{"compound": "Be2C", "space_group": "Fm-3m", "method": "LAK", "formation energy from the elements [eV/atom]": -0.26, "experimental value": "formation enthalpy -117.2 kJ/mol (298 K)"}
{"compound": "GeSn2S4Se2", "space_group": "#12", "method": "LDA", "remark": "doubtful: it includes the strain energy of another functional's geometry", "formation energy from the elements [eV/atom]": -0.41}
{"compound": "C18H12CuS12", "space_group": "#2", "method": "LDA", "remark": "doubtful: it includes the strain energy of another functional's geometry", "formation energy from the elements [eV/atom]": 0.09}
{"compound": "Cu4P6N12O", "space_group": "I-43m", "method": "PBEsol", "formation energy from the elements [eV/atom]": -0.23}